H-covered Si(001)-2×1, band of the bend of SnH bonded to three Si (2 modes per cell) at the reacting site before the step H* + H* → H2(g) (at neighbouring atoms of two dimers in one row (Si-H and Sn-H)), 2.4 nm² cell; rev-vdW-DF2 (remark: not checked against measurements); absolute IR intensity A per cell (E-field perpendicular to the surface): 0.6 km/mol
GaN(10-10) fully covered with Ga–NH2 and N–H groups (one adsorbate per top-layer Ga or N), band of the antisymmetric N-H stretch of hydrogen-bonded NH2 bonded to Ga (one mode per cell) at the reacting site after the step N-H* + SiMe3(NMe2) → N-SiMe3* + HNMe2, 1.0 nm² cell; DFT (PBEsol) (remark: not checked against measurements; another conformer than in r2SCAN+rVV10; the product may have lower forms; rough, from few k-points); infrared intensity per cell, sum of the two in-plane polarizations: 110 km/mol
O-terminated TiN(111) (a full O layer at the next N sites) with H on 1/3 of the O atoms, band of the rock of CH3 bonded to Si (mixed with the antisymmetric Si-C stretch of CH3 bonded to Si; the 2nd highest in wavenumber of 3 such; 2 modes per cell) at the reacting site after the step O-H* + SiMe3(NMe2) → O-SiMe3* + HNMe2, 0.9 nm² cell; rev-vdW-DF2 (remark: not checked against measurements; an idealized termination; the product may have lower forms); absolute IR intensity A per cell (E-field perpendicular to the surface): 0.0 km/mol
α-cristobalite SiO2(101) with 4.9 single silanols per nm², band of the C-C stretch of CH bonded to two C and Hf (the lower in wavenumber of 2 such; one mode per cell) at the reacting site before the step O-Hf(C5H5)(OH)2* + H2O → O-Hf(OH)3* + CpH (earlier: HfCp(NMe2)3 binds at O-H and loses NMe2 as HNMe2, then H2O replaces the grafted group's NMe2 with OH, releasing HNMe2 (twice)), 1.6 nm² cell; r²SCAN+rVV10 (remark: not checked against measurements); absolute IR intensity A per cell (E-field perpendicular to the surface): 0.3 km/mol
hydroxylated wurtzite ZnO(0001) (5.6 bridging OH/nm²), band of the bend of OH bonded to Mo and Zn (mixed with the Mo-O stretch of OH bonded to Mo and Zn; the lower in wavenumber of 2 such; one mode per cell) at the reacting site after the step O-H* + MoO2Cl2 → O-MoO2Cl* + HCl, 1.1 nm² cell; rev-vdW-DF2 (remark: not checked against measurements; the slab has an unscreened polarization field; the product may have lower forms); absolute IR intensity A per cell (E-field perpendicular to the surface): 19 km/mol
clean Ir(111), band of the C-C stretch of CH bonded to two C and Pt (mixed with the bend of CH bonded to two C and Pt; bend of CH bonded to two C, Ir and Pt; the highest in wavenumber of 3 such; one mode per cell) at the reacting site after the step Pt(MeCp)Me3 → C9H15Pt* + H* (Pt(MeCp)Me3 dissociates at a C-H bond of the ring's methyl), 1.0 nm² cell; r²SCAN+rVV10 (remark: not checked against measurements; the product may have lower forms); absolute IR intensity A per cell (E-field perpendicular to the surface): 0.3 km/mol
amorphous HfO2 with a surface OH density of 6.7 nm⁻², band of the symmetric C-H stretch of CH3 bonded to Si (3 modes per cell) at the reacting site after the step O-H* + SiMe3(NMe2) → O-SiMe3* + HNMe2, 1.2 nm² cell; rev-vdW-DF2 (remark: not checked against measurements; one small patch, and a learned potential made the glass; the product may have lower forms); absolute IR intensity A per cell (E-field perpendicular to the surface): 3.3 km/mol
amorphous InGaZnO4 with a surface OH density of 6.9 nm⁻², band of the umbrella of CH3 bonded to Ga (one mode per cell) at the reacting site after the step O-GaMe2* + H2O → O-GaMe(OH)* + CH4 (earlier: GaMe3 binds at O-H and loses Me as CH4), 1.2 nm² cell; DFT (PBEsol) (remark: not checked against measurements; one small patch, and a learned potential made the glass; the product may have lower forms; rough, from few k-points); infrared intensity per cell, sum of the two in-plane polarizations: 0.1 km/mol
β-Si3N4(0001) with 6.0 NH2 and 6.0 NH per nm², band of the rock of CH3 bonded to Si (the 2nd highest in wavenumber of 3 such; one mode per cell) at the reacting site after the step N-H* + SiMe3Cl → N-SiMe2Cl* + CH4, 1.5 nm² cell; DFT (PBEsol) (remark: not checked against measurements; the product may have lower forms); absolute IR intensity A per cell (E-field perpendicular to the surface): 8.4 km/mol
AlN(10-10), with one OH on each top Al and one H on each top N, band of the C-H stretch of CH3 bonded to N (mixed with the antisymmetric C-H stretch of CH3 bonded to N; the 2nd highest in wavenumber of 3 such; one mode per cell) at the reacting site after the step O-H* + Hf(NMe2)4 → O-Hf(NMe2)3* + HNMe2, 0.9 nm² cell; DFT (PBEsol) (remark: not checked against measurements; the product may have lower forms); absolute IR intensity A per cell (E-field perpendicular to the surface): 63 km/mol
clean Ru(0001), band of the skeletal bend at C bonded to two C and four Ru (mixed with the antisymmetric Ru-C stretch of C bonded to two C and four Ru; antisymmetric Ru-C stretch of CH bonded to two C and two Ru; one mode per cell) at the reacting site after the step RuCp2 → C10H9Ru* + H* (RuCp2 dissociates at a C-H bond of a ring), 1.0 nm² cell; rev-vdW-DF2 (remark: not checked against measurements; the product may have lower forms); absolute IR intensity A per cell (E-field perpendicular to the surface): 3.0 km/mol
bare Al(111), band of the skeletal bend at CH bonded to two C and Ru (mixed with the bend of CH bonded to two C and Ru; skeletal bend at Ru bonded to four Al and five C; the higher in wavenumber of 2 such; 2 modes per cell) at the reacting site after the step RuCp2 → Ru(C5H5)* + C5H5*, 1.1 nm² cell; DFT (PBEsol) (remark: not checked against measurements; the product may have lower forms); absolute IR intensity A per cell (E-field perpendicular to the surface): 0.0 km/mol
clean Mo(110), band of the Ti-Cl stretch of Cl bonded to Mo and Ti (one mode per cell) at the reacting site before the step TiCl2* → TiCl* + Cl* (earlier: TiCl4 dissociates at its bond to Cl, then the fragment gives Cl to the face), 1.1 nm² cell; r²SCAN+rVV10 (remark: not checked against measurements); absolute IR intensity A per cell (E-field perpendicular to the surface): 1.9 km/mol